Within r2SCAN on HSE06 geometries, a S–Sr defect pair (SO–SrHf) in monoclinic HfO2 (P2_1/c) (charge -1, spin 1/2, on the O site with 3 Hf at a mean 2.08 Å, about C1 symmetry, nucleus: O with 4 Hf at 2.14 to 2.29 Å, 2.91 Å from the atom with the most spin) (remark: this charge is never the stable one; in a test radical the isotropic part was over 25% off the all-electron value) is found to have an a_iso(¹⁷O) of -6.87 MHz and an anisotropic ¹⁷O hyperfine coupling constant b (A∥ = a + 2b) of -2.39 MHz.
Within r²SCAN, an O atom (bonded to 1 In, 2 Ga and 1 Zn; 3.28 Å from the defect) at an O vacancy (charge 0; the missing O was bonded to 2 In, 1 Ga and 1 Zn; nearest metals Zn at 1.7 Å, In at 2.1 Å, In at 2.1 Å, Ga at 2.5 Å and In at 3.3 Å) in a-In–Ga–Zn–O with cation ratio In:Ga:Zn = 1:2:1 (remark: such values missed their lab check; a learned potential made the glass) is found to have a nuclear quadrupole coupling constant C_Q of ¹⁷O of -2.15 MHz and an electric field gradient asymmetry parameter of 0.68.
An In atom (bonded to 6 O; 3.61 Å from the defect) at an O vacancy holding one H (charge +1; as H on metal; the missing O was bonded to 4 In; nearest metals In at 2.0 Å, In at 2.3 Å, In at 2.4 Å, In at 2.5 Å and In at 3.3 Å) in In-Ga-O in the amorphous phase (In:Ga at. ratio 2:1) was studied in HSE06 on r2SCAN geometries (remark: such values missed their lab check, which had only other elements; a learned potential made the glass; includes a lasting rearrangement of the glass), where its ¹¹⁵In C_Q equals -164 MHz.
A substitutional Nb impurity at the Al site (NbAl) in alpha-Al2O3 (charge 0, spin 1, about C3 symmetry, nucleus: Al with 6 O at 1.84 to 2.01 Å, 2.78 Å from the atom with the most spin) was studied in PBEsol on HSE06 geometries, where its quadrupole coupling constant C_Q(²⁷Al) equals 3.38 MHz and its local spin population from Voronoi analysis equals 0.001 electrons.
F on O's site next to a vacancy of In in bixbyite In2O3 (Ia-3) (on the In site with 6 O neighbours at a mean 2.19 Å, net spin 2 μB at charge +2 and 1 μB at charge +1) was studied in DD-r2SCAN (remark: the same atoms are lower as another defect), where its mass-weighted structural difference ΔQ = (Σ m_i ΔR_i²)^½ between charge states +2 and +1 equals 3.01 amu^½ Å and its largest atomic displacement between the +2 and +1 charge states equals 0.17 Å.
nitrogen vacancy (V_N) in the vicinity of the Al2O3/GaN(0001) interface (0.9 Å deep in GaN, interface 2, N-face (000-1) GaN/Al2O3) was studied in TASK (remark: one site in one model; includes a wider rearrangement of the stack; the defect moves or rebonds away from this site; an unsure charge correction; the same calculation in HSE06 missed its lab check), where its (+3/+1) charge transition level above the VBM of GaN equals 0.89 eV.
Within r²SCAN, TaN(01-12) (P-6m2) (WC-type structure, 16.3 Å slab, cut between atomic planes 0.42 Å apart, with N outermost on one side and Ta on the other, reconstructed in a cell of 2.94 × 11.69 Å, on the side cut with N outermost, for the Ta atom 0.84 Å below the outermost atom) (remark: r2SCAN probably overstates the clean faces' magnetism) is found to have a Bader effective charge Q of 2.17 e, a d_min(Ta-N) of 1.896 Å and a local magnetic moment of 0.00 Bohr magnetons.
A Sc–N defect pair (Sc(Ga)–N(i)) in hexagonal GaN (q = -1) was studied in r²SCAN (remark: such values missed their lab check), where its initial-state chemical shift of the nitrogen 1s binding energy for one atom 1.0 Å from the centre of the defect, referenced to the perfect lattice equals -1.31 eV, its initial-state chemical shift of the nitrogen 1s binding energy for one atom 1.5 Å from the centre of the defect, referenced to the perfect lattice equals -0.67 eV, its initial-state chemical shift of the nitrogen 1s binding energy for one atom 2.3 Å from the centre of the defect, referenced to the perfect lattice equals -1.23 eV, its initial-state chemical shift of the nitrogen 1s binding energy for one atom 2.5 Å from the centre of the defect, referenced to the perfect lattice equals -0.89 eV, its initial-state chemical shift of the nitrogen 1s binding energy for one atom 2.9 Å from the centre of the defect, referenced to the perfect lattice equals -1.08 eV and its initial-state N 1s core-level binding-energy shift relative to the perfect crystal (single atom 3.2 Å from the defect center, lower value of the 2 inequivalent sites at that distance) equals -0.87 eV.
An In atom (bonded to 6 O; 3.59 Å from the defect) at an O vacancy holding one H (charge +1; as H on metal; the missing O was bonded to 2 In and 1 Ga; nearest metals Ga at 1.8 Å, In at 2.1 Å, In at 2.6 Å, In at 3.2 Å and In at 3.7 Å) in amorphous In-Ga-Zn oxide (In:Ga:Zn = 3:1:1) was studied in r²SCAN (remark: such values missed their lab check, which had only other elements; a learned potential made the glass), where its ¹¹⁵In C_Q equals -78 MHz and its electric field gradient asymmetry parameter equals 0.86.
Within r2SCAN+rVV10, perovskite BaZrO3 with 1 Ga for Zr and 1 F for O in 8 formula units (lowest arrangement found, stress-free, space group P4) (remark: not checked against measurements) is found to have a maximum displacement of oxygen atoms from their ideal sites of 0.11 Å and a maximum displacement of fluorine atoms from their ideal sites of 0.00 Å.
Within r²SCAN, an O atom (of a hydroxyl; neighbours Ga at 1.94 Å (which has 4 O), Zn at 2.03 Å (4 O), Zn at 2.28 Å (5 O); H at 0.986 Å; 0.99 Å from the defect) at interstitial H (charge -1; as a hydroxyl; nearest metals Zn at 2.4 Å, Ga at 2.4 Å, Zn at 2.4 Å, Zn at 2.7 Å and Ga at 3.1 Å) in a-In–Ga–Zn–O with cation ratio In:Ga:Zn = 2:1:3 (remark: not checked against measurements; a learned potential made the glass; it may ionize in a larger cell; metals trap two of the electrons, and in HSE06 such forms are almost never as stable as charge +1; without the cell's charged background, about 0.2 eV higher per unit of positive charge; with the core hole its sign may differ) is found to have an initial-state oxygen 1s core-electron binding energy minus its mean value in the film without defects of 1.10 eV and an initial-state O 1s core-level shift (CLS) from the same atom's binding energy in the pristine structure of 1.09 eV.
Ti on Al's site next to Zn on Al's site in wurtzite AlN (P63mc) (charge -1, spin 1/2, about Cs symmetry, nucleus: Al with 4 N at 1.85 to 1.90 Å, 3.19 Å from the atom with the most spin, mean of 2 alike) was studied in DD-PBE0 on HSE06 geometries (remark: the sign means little, as η is near 1), where its quadrupole coupling constant C_Q(²⁷Al) equals 2.26 MHz.
Within r2SCAN with HSE06 band edges + a polaron self-interaction correction, B-site Er in Al7BN8 (Cm) (ordered phase of the alloy) (remark: the carriers may be the host's own; a charge may not be stable; the host's gap may be too narrow; 4f levels left out) is found to have a (+/0) level relative to the valence band maximum of 0.07 eV and a (+/0) level's depth below the conduction band minimum of 5.02 eV.
Within r2SCAN with half a core hole, an O atom (neighbours Ga at 1.88 Å (which has 4 O), Zn at 2.00 Å (4 O), In at 2.21 Å (6 O), Zn at 2.35 Å (4 O)) in a-In–Ga–Zn–O with cation ratio In:Ga:Zn = 1:1:4 (no defects, quench #6, broadening = 1 eV, energy calibrated to expt. ZnO peak) (remark: such values missed their lab check; a learned potential made the glass) is found to have a photon energy at which the O K-edge absorption cross section first reaches 0.25 Mb of 532.08 eV, a spectral centroid E_c of the oxygen K-edge absorption in the range 528 to 548 eV of 538.72 eV, an O K-edge NEXAFS peak position (1st of 4) of 534.3 eV, an O K-edge XAS peak position (peak 2 of 4) of 539.8 eV, an energy of the 3rd of 4 peaks in the O K-edge XAS spectrum of 544.1 eV and a X-ray absorption peak energy E_p (O K edge, 4th of 4 peaks) of 547.3 eV.
Within RPBE on rescaled rev-vdW-DF2 geometries, Nb in place of one Co atom 0.2 Å below the Al/Co-terminated CoAl(110) surface (remark: the same calculation in rev-vdW-DF2 missed its lab check on pure metals) is found to have an E_f(Nb_Co) vs. solid Nb and FM bulk Co of 1.23 eV and an E_seg (vs. equivalent site 4.1 Å deep, negative when this site is preferred) of -1.29 eV.
Within HSE06-D3(BJ)//r2SCAN+rVV10, a neutral In atom on Ga's site in clean (110) surface of GaAs strained in-plane by −3.0% (periodic surface cell, 1.27 nm²) (remark: r2SCAN+rVV10 missed its lab check) is found to have a ΔE_seg from layer 6 to the surface layer, negative when the atom prefers the surface layer of -0.27 eV, an E_seg (layer 6 → layer 2), negative if favorable of -0.15 eV, an E_seg(6→3), negative = favourable of -0.01 eV and a segregation energy from the sixth to the fourth atomic layer, negative if favourable of -0.01 eV.
Within PBEsol (partly with r2SCAN force constants) + T-matrix, B at the Zn position in zinc-blende ZnSe (net charge +1 e) (remark: not checked against measurements; the defect's scattering is probably a little low; a charged defect's resonance can depend on the cell's size) is found to have a lowest resonance frequency of phonon scattering from scattering phase shifts, sharp and broad resonances alike of 3.0 THz.
A Ga atom (bonded to 5 O; 3.87 Å from the defect) at an O vacancy holding two H (charge +2; as one H on metal and a hydroxyl; the missing O was bonded to 3 Ga; nearest metals Ga at 1.6 Å, Ga at 2.6 Å, Ga at 3.0 Å, Ga at 3.3 Å and Ga at 3.3 Å) in amorphous Ga-Zn oxide (Ga:Zn = 5:1) was studied in r²SCAN (remark: such values missed their lab check; a learned potential made the glass), where its nuclear quadrupole coupling constant C_Q of ⁷¹Ga equals -28.3 MHz and its electric field gradient asymmetry parameter equals 0.51.
N2O* → NO* + N* on Ru(0001) already carrying 2.9 × 10¹⁴ CH2CHCH2/cm² (cell cross-section 1.02 nm^2) was studied in rev-vdW-DF2, where its r‡(N–N), breaking bond equals 1.69 Å, its imaginary frequency of the transition state (magnitude, rigid slab) equals 322 cm^-1, its total net Bader charge of the adsorbed species in the TS geometry equals -1.32 e and its ΔZPE‡ (forward) equals -0.02 eV.
A free-standing 0.78 nm diameter [110] nanowire of W2N (I4_1/amd) (wire stoichiometry W16N8, 24 atoms in the 1D unit cell) was studied in PBEsol on rescaled r2SCAN geometries (remark: partly reconstructed from the ideal cut; functionals differ widely on its moments; its moments gain little, and may vanish with more k-points), where its largest atomic moment, m_max equals 0.00 Bohr magnetons.
Within DD-PBE0 on HSE06 geometries, La on Zr's site next to a vacancy of O in monoclinic ZrO2 (P21/c) (charge +2, spin 1/2, on the O site with 3 Zr at a mean 2.09 Å, about C1 symmetry, nucleus: Zr with 7 O at 2.07 to 2.22 Å, 4.37 Å from the atom with the most spin) (remark: the isotropic part lacks core polarization) is found to have a Zr-91 spin-dipolar hyperfine constant A_dip (A∥ = A_iso + 2A_dip) of -1.10 MHz.
cyclo[C(CHCH3)CHCHCHCH] adsorbed on Ir(111) precovered with 3.9 N per nm² (1.03 nm² cell) was studied in RPBE//rev-vdW-DF2 (remark: the same calculation in rev-vdW-DF2 missed its lab check on clean surfaces), where its E_ads (negative if bound) equals -1.02 eV and its change in adsorption energy relative to the clean surface (positive = weaker binding) equals 0.65 eV.
an O vacancy near the interface of amorphous Al2O3 on amorphous SiO2 (1.2 Å into the amorphous Al2O3 from interface 2, total charge +1, reaction: H in the O vacancy → the vacancy + H on a nearby anion) was studied in HISS (remark: one path at one site in one model; may include a change elsewhere in the stack; more than one step, with one saddle converged; not checked against measurements), where its barrier for the forward reaction equals 2.85 eV and its E_a,rev equals 1.48 eV.
Within r2SCAN + harmonic transition-state theory on rescaled RPBE geometries and vibrations, migration of the P interstitial in Co (P6_3/mmc) (FM, slowest principal direction, parallel to [001]) (remark: not checked against measurements; this functional tends to overestimate metals' moments; most of the impurity would be trapped at vacancies, so a measured diffusivity would be lower) is found to have a common logarithm of the diffusion constant in m² s⁻¹ at 100 °C of -17.9, a common logarithm of the diffusion constant in m² s⁻¹ at 400 °C of -12.8, a common logarithm of the diffusion constant in m² s⁻¹ at 800 °C of -10.5, an Arrhenius activation energy E_a of diffusion at 400 °C of 0.84 eV and a log₁₀[D₀/(m² s⁻¹)] at 400 °C of -6.5.